r2SCAN meta-GGA predicts that Ho2NiBi2 (P-4m2) has a formation energy per atom of -0.85 eV atom⁻¹. r2SCAN with spin-orbit coupling predicts that chalcopyrite copper indium ditelluride has a r²SCAN single-axis weight of the spin polarisation at the bottom of the conduction band of 50 %, a r2SCAN overall share of conduction-band-edge spins along a single axis of 50 % and a valley splitting at the valence band maximum (r2SCAN) of 0.000 meV. r2SCAN meta-GGA predicts that Re2MgSr4O12 (R-3, #148) has a crystal density of 6.25 g cm⁻³ and an energy relative to the most stable decomposition products of 34 meV per atom. r2SCAN meta-GGA predicts that caesium metaphosphate (CsPO3) (Pnma, #62) has a calculated minimum direct band gap of 5.65 eV. DFT (PBE) gives the NC–Si(O)–NH–Si–CH3 dimer under +1% strain a strain and steric energy penalty of 0.94 eV per dimer and an IE of 5.85 eV. r2SCAN+D4 gives RhSiTe (P-3m1, #164) a volume of 20.6 Å³ per atom. r2SCAN predicts that GaSb, doped with 10^18.77 cm⁻³ Zn, grown at 520 °C with anion share 0.5 has a common logarithm of the number of holes per cubic centimeter of 18.80, a log10 of the solubility limit in cm⁻³ of 20.61 and a dopant chemical potential relative to saturation of -0.761 eV. r2SCAN meta-GGA predicts that Co2BiCsO6 (R-3, #148) has a weighted surface energy of the Wulff shape of 0.57 J/m², a relative area of the most exposed facet family in the Wulff construction of 46 %, an equilibrium crystal shape (ECS) flatness of 2.32, an elongation of the crystal's equilibrium form of 1, a Wulff shape sphericity Ψ of 0.80 and a nanoparticle formation energy (size 5 nm) of -1.231 eV atom⁻¹.